Calculated properties

formula; case; theory; remark; isotropic component of the ⁹¹Zr hyperfine tensor [MHz]
monoclinic ZrO2; C_O–C_O center, charge +1, spin 1/2, on the O site with 3 Zr at a mean 2.09 Å and the O site with 3 Zr at a mean 2.09 Å, about C1 symmetry, nucleus: Zr with 6 O at 2.04 to 2.29 Å and 1 C at 2.36 Å, 3.27 Å from the atom with the most spin; HSE06; "hardly checked against measurements for such a metal; much of the isotropic part may be the PAW potential's error; the isotropic part is numerically unsure by about 3 MHz; the orbital term is left out, and may be large; the isotropic part lacks core polarization"; -24.2